Simulation summary

According to LAK on r2SCAN geometries, an O atom (bonded to 2 In and 1 Ga; 3.95 Å from the defect) at interstitial H (charge -1; as H on metal; nearest metals Zn at 1.7 Å, In at 1.8 Å, Zn at 2.9 Å, Ga at 3.2 Å and In at 3.4 Å) in a-InGaZnO<sub>4</sub> cooled at a rate of 270 × 10¹² K/s (remark: such values missed their lab check; a learned potential made the glass; usually not the lowest form at this charge; includes a lasting rearrangement of the glass) has a ¹⁷O QCC (C_Q) of 4.40 MHz.